Computed values

We ran SCAN+rVV10 on Ti6InGe (space group P-6m2) and found that its atomic volume is 16.8 Å^3/atom.